{"formula": "CoPt2Nb", "sg": "P4/mmm, no. 123", "xc": "SevenNet-0 (machine-learned potential)", "cell volume per atom [A^3/atom]": 15.0}